Calculated properties

TaMoRh₈ in No. 65 | vdW-DF-cx | near-Fermi-level density of states (DOS, window half-width ≈ 0.4 eV): 1.151 states/eV per atom
Ir₂CoNi in No. 139, substitutional Fe impurity at the Ni site, substituted fraction x = 1/8 | r2SCAN | near-Fermi-level density of states (DOS, window half-width ≈ 0.4 eV): 1.055 states/eV per atom | spin polarization near the Fermi level: 5.65 % | total magnetization of the cell: 34.94 Bohr magnetons | highest spin magnetic moment among all atomic sites: 3.114 Bohr magnetons
CaNiAsN in No. 129, substitutional Ti impurity at the Ca site, substituted fraction x = 1/8 | r2SCAN | near-Fermi-level density of states (DOS, window half-width ≈ 0.4 eV): 0.363 states/eV per atom
ZrVAg in P4/nmm, Nb substituting for V, 1 in 8 | r2SCAN | near-Fermi-level density of states (DOS, window half-width ≈ 0.4 eV): 0.862 states/eV per atom
Ba₂CuO₃ in No. 71 | vdW-DF | near-Fermi-level density of states (DOS, window half-width ≈ 0.4 eV): 0.128 states/eV per atom
Fe₂PtPd in No. 10, substitutional Ni impurity at the Pt site, substituted fraction x = 1/8 | r2SCAN | near-Fermi-level density of states (DOS, window half-width ≈ 0.4 eV): 0.610 states/eV per atom | spin polarization near the Fermi level: -59.27 % | total magnetization of the cell: 56.81 Bohr magnetons | highest spin magnetic moment among all atomic sites: 3.304 Bohr magnetons
PtAuGa2 in P-3m1, Si substituting for Ga, 5.56% Si | r²SCAN+SOC | near-Fermi-level density of states (DOS, window half-width ≈ 0.4 eV): 0.338 states/eV per atom
Sr₃Pd in No. 63, substitutional Hf impurity at the Sr site (14-fold site), substituted fraction x = 1/18 | optB88-vdW | near-Fermi-level density of states (DOS, window half-width ≈ 0.4 eV): 0.821 states/eV per atom
YSc₂Al in No. 99, substitutional Pb impurity at the Al site, substituted fraction x = 1/8 | r²SCAN+rVV10 | near-Fermi-level density of states (DOS, window half-width ≈ 0.4 eV): 1.128 states/eV per atom
L12 VCo₃, substitutional Hf impurity at the vanadium site, with 12.5% hafnium | HSE06 | near-Fermi-level density of states (DOS, window half-width ≈ 0.4 eV): 0.302 states/eV per atom
Hf₅Si₃ in No. 193, substitutional Zn impurity at the Si site, substituted fraction x = 1/12 | r²SCAN-L | near-Fermi-level density of states (DOS, window half-width ≈ 0.4 eV): 0.489 states/eV per atom
Pt₂Se₃ in No. 12, neutral Se-site vacancy (site 2 of 3), supercell size: 30 atoms | rev-vdW-DF2 | near-Fermi-level density of states (DOS, window half-width ≈ 0.4 eV): 0.383 states/eV per atom
MgLa3Bi5 in P63/mcm, Cd substituting for Bi (8-fold site), 1 in 20 | r2SCAN | near-Fermi-level density of states (DOS, window half-width ≈ 0.4 eV): 0.529 states/eV per atom
HfZrMoIr in No. 216 | PBEsol | near-Fermi-level density of states (DOS, window half-width ≈ 0.4 eV): 0.804 states/eV per atom
Ru₅Pt in No. 189, substitutional Ir impurity at the Ru site (next to 3 Pt and 9 Ru), substituted fraction x = 1/30 | r2SCAN | near-Fermi-level density of states (DOS, window half-width ≈ 0.4 eV): 0.924 states/eV per atom
TiTaWRu in No. 99, neutral Ti-site vacancy, supercell size: 32 atoms | HSE06 | near-Fermi-level density of states (DOS, window half-width ≈ 0.4 eV): 0.513 states/eV per atom
Ta₂Mo in No. 139, neutral Mo-site vacancy, supercell size: 27 atoms | HSE06 | near-Fermi-level density of states (DOS, window half-width ≈ 0.4 eV): 0.745 states/eV per atom
Ti₃VSi₂Ge₂ in No. 47, neutral Ge-site vacancy, supercell size: 32 atoms | vdW-DF2 | near-Fermi-level density of states (DOS, window half-width ≈ 0.4 eV): 0.744 states/eV per atom
B2 NiAl in No. 221, substitutional W impurity at the Al site, substituted fraction x = 1/16 | r2SCAN | near-Fermi-level density of states (DOS, window half-width ≈ 0.4 eV): 0.505 states/eV per atom
BaRu2O6 in P-31m, Cl substituting for O, 16.7% Cl | PBEsol (remark: doubtful: the average over energy may be far from the value at the Fermi level itself, and can even change the other way) | near-Fermi-level density of states (DOS, window half-width ≈ 0.4 eV): 0.591 states/eV per atom
ThCo2P2 in P4/nmm, Sb substituting for P (4-fold site), 1 in 12 | PBEsol | near-Fermi-level density of states (DOS, window half-width ≈ 0.4 eV): 0.434 states/eV per atom | spin polarization near the Fermi level: 1.46 % | total magnetization of the cell: 3.44 Bohr magnetons | highest spin magnetic moment among all atomic sites: 0.696 Bohr magnetons
Sr₂Pd₅P₂ in No. 123 | r2SCAN | near-Fermi-level density of states (DOS, window half-width ≈ 0.4 eV): 0.351 states/eV per atom
BaYIn2 in P4/mmm, neutral Ba vacancy, 32-atom cell | OFR2 | near-Fermi-level density of states (DOS, window half-width ≈ 0.4 eV): 0.653 states/eV per atom
ZnMnAsO in P4mm, neutral O vacancy, 32-atom cell | r2SCAN (remark: doubtful) | near-Fermi-level density of states (DOS, window half-width ≈ 0.4 eV): 0.296 states/eV per atom
Ca₂AgCu₄As₃ in No. 115, neutral Ca-site vacancy, supercell size: 30 atoms | PBEsol | near-Fermi-level density of states (DOS, window half-width ≈ 0.4 eV): 0.314 states/eV per atom
Sr₃MnN₃ in No. 176, substitutional S impurity at the N site, substituted fraction x = 1/12 | r2SCAN | near-Fermi-level density of states (DOS, window half-width ≈ 0.4 eV): 0.334 states/eV per atom | spin polarization near the Fermi level: 72.35 % | total magnetization of the cell: 8.984 Bohr magnetons | highest spin magnetic moment among all atomic sites: 1.869 Bohr magnetons
TaAu₄ in No. 12, neutral H interstitial, supercell size: 30 atoms | PBEsol | near-Fermi-level density of states (DOS, window half-width ≈ 0.4 eV): 0.593 states/eV per atom
Sr₂Pd₃AuGa₄ in No. 115, substitutional Al impurity at the Ga site (site 1 of 3), substituted fraction x = 1/16 | HSE06 | near-Fermi-level density of states (DOS, window half-width ≈ 0.4 eV): 0.427 states/eV per atom
Pd₄Al in No. 198 | LDA | near-Fermi-level density of states (DOS, window half-width ≈ 0.4 eV): 0.679 states/eV per atom
TiCr₃C₂Si₂ in No. 156 | PBEsol | near-Fermi-level density of states (DOS, window half-width ≈ 0.4 eV): 0.782 states/eV per atom | spin polarization near the Fermi level: 4.43 % | highest spin magnetic moment among all atomic sites: 0.458 Bohr magnetons
La₂IrIn₈ in No. 65, substitutional Hf impurity at the La site, substituted fraction x = 1/6 | MS0 | near-Fermi-level density of states (DOS, window half-width ≈ 0.4 eV): 0.377 states/eV per atom
FeMoO₄ in No. 216, substitutional Ta impurity at the Mo site, substituted fraction x = 1/4 | PBEsol | near-Fermi-level density of states (DOS, window half-width ≈ 0.4 eV): 0.356 states/eV per atom | spin polarization near the Fermi level: -100 % | total magnetization of the cell: 17 Bohr magnetons | highest spin magnetic moment among all atomic sites: 3.361 Bohr magnetons